DFT results

Crystal  Space group  Case  Method  Ru Mössbauer isomer shift with respect to ruthenium metal [mm/s]  Quadrupole coupling eQV_zz at the Ru site [mm/s]  Electric field gradient V<sub>zz</sub> at Ru [×10²¹ V/m²]  η<sub>Q</sub>(Ru)
Y3Ru2Ge2  Pbcm  99Ru Mössbauer spectrum  r2SCAN  -0.18  1.21  15.6  0.56
MgRuZn2  P4/mmm  99Ru Mössbauer spectrum  r2SCAN  -0.63  0.27  3.52  0.00
tetragonal GaRu<sub>2</sub>Y<sub>3</sub>  P4/mmm  99Ru Mössbauer spectrum  r2SCAN  -0.16  0.13  1.63  0.00
orthorhombic K<sub>2</sub>RuONCl<sub>5</sub> (potassium pentachloronitrosylruthenate)  Pnma  99Ru Mössbauer spectrum  r2SCAN  -0.35  0.31  4.05  0.19
ZrRuRhPt  Pmmm  99Ru Mössbauer spectrum  r2SCAN  -0.20  -0.20  -2.53  0.78
La3RuGa3Ge2  P-62m  99Ru Mössbauer spectrum  r2SCAN  -0.31  -0.23  -2.93  0.00
orthorhombic RuNbTi  Cmcm  99Ru Mössbauer spectrum  r2SCAN  0.03  0.22  2.84  0.59
Sc2RuZn2  I4/mmm  99Ru Mössbauer spectrum  r2SCAN  0.01  0.72  9.31  0.00